First-principles data

Eu2 Ir1 Li1 O6 (P21/c) by DFT (r2SCAN) => states at Fermi level with spin-orbit coupling 0.79 per eV per atom